Computed values

With BLYP, we obtain for a Pd6Ga8Al(0001) slab (space group R-3, rhombohedral) (10.3 Å slab) (remark: doubtful: it includes the strain energy of another functional's geometry) a surface formation energy of 0.75 J/m^2.